RbY18Au38 (space group P4/mmm) / r²SCAN / ρ: 12.38 g/cm^3 / formation energy ΔEcp relative to the most competing phases: 30 meV/atom / atomization energy per atom: 4.45 eV/atom / DOS(EF): 0.38 per eV per atom
FeAl8(AsO4)9 (space group C2) / r2SCAN+U / ρ: 3.38 g/cm^3 / formation energy ΔEcp relative to the most competing phases: 4 meV/atom
Hf4TiPo2 (space group I4/mmm) / r2SCAN+D4 / ρ: 11.21 g/cm^3 / DOS(EF): 0.464 per eV per atom
AgTa2Se4 (space group Pmm2) / r²SCAN / ρ: 7.68 g/cm^3 / atomization energy per atom: 4.89 eV/atom
zinc aluminate spinel / r2SCAN+rVV10 / ρ: 4.65 g/cm^3 / formation energy ΔEcp relative to the most competing phases: -66 meV/atom / atomization energy per atom: 5.88 eV/atom; vs lab value: density 4.6083 g/cm³ (gahnite, X-ray density)
HgBe31Te32 (space group P-43m) / r²SCAN / ρ: 5.14 g/cm^3 / atomization energy per atom: 3.43 eV/atom
Mo2Au2CO2 (space group R-3m) / r²SCAN / ρ: 11.59 g/cm^3 / formation energy ΔEcp relative to the most competing phases: 112 meV/atom / atomization energy per atom: 5.32 eV/atom / DOS(EF): 0.17 per eV per atom
indium arsenate (space group Pbcn) / r2SCAN+rVV10 / ρ: 6.42 g/cm^3 / formation energy ΔEcp relative to the most competing phases: -103 meV/atom / atomization energy per atom: 4.52 eV/atom
ScZrGe2 (space group P2/c) / r2SCAN+rVV10 / ρ: 6.23 g/cm^3 / formation energy ΔEcp relative to the most competing phases: 5 meV/atom / atomization energy per atom: 5.49 eV/atom / DOS(EF): 0.30 per eV per atom
Pb2AcIBrF5 (space group C2) / r2SCAN+rVV10 / ρ: 7.86 g/cm^3 / atomization energy per atom: 4.62 eV/atom
Ba2MoO4 (space group I4/mmm) / r²SCAN / ρ: 6.57 g/cm^3 / formation energy ΔEcp relative to the most competing phases: -9 meV/atom / atomization energy per atom: 5.71 eV/atom / DOS(EF): 0.19 per eV per atom
Nb3SeS4 (space group R3m) / r²SCAN / ρ: 5.15 g/cm^3 / formation energy ΔEcp relative to the most competing phases: 1 meV/atom / atomization energy per atom: 5.47 eV/atom / DOS(EF): 0.40 per eV per atom
Ir6CdSn2B3 (space group P-62m) / r²SCAN / ρ: 14.26 g/cm^3 / formation energy ΔEcp relative to the most competing phases: 13 meV/atom / atomization energy per atom: 5.97 eV/atom / DOS(EF): 0.29 per eV per atom
beta-Sn (space group I41/amd) / r2SCAN+rVV10 / ρ: 7.27 g/cm^3 / formation energy ΔEcp relative to the most competing phases: 72 meV/atom / atomization energy per atom: 3.39 eV/atom / DOS(EF): 0.43 per eV per atom; vs lab value: density 7.28 g/cm³ (white (β), 298 K), cohesive energy 303 kJ/mol (atomisation enthalpy)
Ti2GaGe2Sb (space group Cmcm) / r²SCAN / ρ: 6.88 g/cm^3 / formation energy ΔEcp relative to the most competing phases: 90 meV/atom / atomization energy per atom: 4.18 eV/atom / DOS(EF): 0.53 per eV per atom
BaScThZrN4 (space group P2/m) / r²SCAN / ρ: 7.67 g/cm^3 / formation energy ΔEcp relative to the most competing phases: 257 meV/atom / atomization energy per atom: 6.12 eV/atom / DOS(EF): 0.19 per eV per atom
Zr16C8Te7I (space group P-6m2) / r²SCAN / ρ: 7.30 g/cm^3 / formation energy ΔEcp relative to the most competing phases: 23 meV/atom / atomization energy per atom: 6.30 eV/atom / DOS(EF): 0.27 per eV per atom
KHf2Se4 (space group Cmcm) / r2SCAN+rVV10 / ρ: 5.89 g/cm^3 / formation energy ΔEcp relative to the most competing phases: 85 meV/atom / atomization energy per atom: 5.08 eV/atom / DOS(EF): 0.19 per eV per atom
MgZn2TeSe2 (space group P2_1) / r2SCAN+rVV10 / ρ: 4.77 g/cm^3 / atomization energy per atom: 3.08 eV/atom
PtHg2Bi (space group Cmce) / r²SCAN / ρ: 13.08 g/cm^3 / formation energy ΔEcp relative to the most competing phases: 216 meV/atom / atomization energy per atom: 2.20 eV/atom / DOS(EF): 0.32 per eV per atom
Zr2Co2In (space group P4/mbm) / r²SCAN / ρ: 7.91 g/cm^3 / formation energy ΔEcp relative to the most competing phases: 1 meV/atom / atomization energy per atom: 4.99 eV/atom / DOS(EF): 0.74 per eV per atom
Mn3Pd6Bi (space group C2/m) / r²SCAN / ρ: 10.55 g/cm^3 / DOS(EF): 0.269 per eV per atom
PbZn(BO3)2 (space group P2/c) / r2SCAN+rVV10 / ρ: 6.35 g/cm^3 / atomization energy per atom: 5.39 eV/atom
LiSr2Mg2AlN4 (space group P2_1/c) / r²SCAN / ρ: 3.84 g/cm^3 / formation energy ΔEcp relative to the most competing phases: 33 meV/atom / atomization energy per atom: 4.10 eV/atom
aluminum monosulfide (space group R3m) / rev-vdW-DF2 / ρ: 2.25 g/cm^3 / formation energy ΔEcp relative to the most competing phases: 21 meV/atom
Zr4AgHg3 (space group I4/mmm) / r²SCAN / ρ: 10.62 g/cm^3 / formation energy ΔEcp relative to the most competing phases: 24 meV/atom / atomization energy per atom: 3.56 eV/atom / DOS(EF): 0.57 per eV per atom
Ba23Sr6CuO30 (space group P1) / PBE0 / ρ: 5.78 g/cm^3
AgZnAlTe3 (space group C222_1) / r2SCAN+rVV10 / ρ: 5.46 g/cm^3 / formation energy ΔEcp relative to the most competing phases: 8 meV/atom / atomization energy per atom: 3.10 eV/atom
RbSc4S6 (space group P2_1/m) / r²SCAN / ρ: 2.87 g/cm^3 / atomization energy per atom: 5.28 eV/atom / DOS(EF): 0.286 per eV per atom
barium titanate (space group Cmcm) / r²SCAN / ρ: 4.31 g/cm^3 / formation energy ΔEcp relative to the most competing phases: 62 meV/atom / atomization energy per atom: 6.39 eV/atom; vs lab value: BaTiO3 (P4mm): density 6.08 g/cm³
K2NaInSb2 (space group Ibam) / r²SCAN / ρ: 3.68 g/cm^3 / formation energy ΔEcp relative to the most competing phases: 14 meV/atom / atomization energy per atom: 2.33 eV/atom; vs lab value: K2NaInSb2 (phase not stated): density 3.784 g/cm³ (calculated from X-ray cell)
ordered In0.5Ga0.5Bi (space group I-42d) / r2SCAN+rVV10 / ρ: 7.25 g/cm^3 / formation energy ΔEcp relative to the most competing phases: 6 meV/atom / atomization energy per atom: 2.71 eV/atom / DOS(EF): 0.03 per eV per atom